Simulation summary

## Cl3CsK2 (#12)
DFT (LDA) results
K_0: 26 GPa

## Cd3S3SeZn (#38)
DFT (PBE) results
K_0: 54 GPa

## C3Si2Sn (#44)
DFT (PBE) results
K_0: 179 GPa

## CP2Ta3 (#155)
DFT (PBEsol) results
K_0: 234 GPa

## GaInSSe (#160)
PBE+D3(BJ) results
K_0: 30 GPa

## CsF6HfRb (#156)
PET-MAD-S 1.6 (machine-learned potential) results
K_0: 28 GPa

## LiNaO4Ti2 (#12)
PET-OMat-S (machine-learned potential) results
K_0: 112 GPa

## HfN3Ti2 (#164)
MACE-MPA-0 (machine-learned potential) results
K_0: 255 GPa

## FeMnNi2 (#123)
SevenNet-l3i5 (machine-learned potential) results
K_0: 149 GPa

## AsHg2I (#160)
PET-OMAD-S (machine-learned potential) results
K_0: 28 GPa

## L10 AgPd (P4/mmm)
PET-MAD-S 1.6 (machine-learned potential) results
K_0: 123 GPa

## ordered AlP0.5Sb0.5 (#25)
DFT (PBEsol) results
K_0: 66 GPa